Computed values

When Cu15O12(AsO4)2 (space group P-1) is calculated with r2SCAN, the bulk elastic modulus is 150 GPa. When Cd2Mn3O8 (space group C2/m) is calculated with r²SCAN+U, the bulk elastic modulus is 157 GPa. We ran r2SCAN on NaLiTe (space group P4/nmm) and found that its bulk elastic modulus is 25 GPa. We ran r²SCAN+rVV10 on CsNaMn2P2 (space group P4/nmm) and found that its bulk elastic modulus is 30 GPa. We ran r²SCAN+U on Cu4MnTiO6 (space group Cm) and found that its bulk elastic modulus is 111 GPa. When monoclinic Cu2GeS3 (space group Cc) is calculated with r2SCAN, the bulk elastic modulus is 82 GPa. Experiment gives V2O5 (Pmmn) a bulk modulus of 50 GPa. When V2O5 (space group P21/m) is calculated with r²SCAN+U+rVV10, the bulk elastic modulus is 53 GPa. When Fe2Be13B (space group R-3m) is calculated with r2SCAN, the bulk elastic modulus is 149 GPa.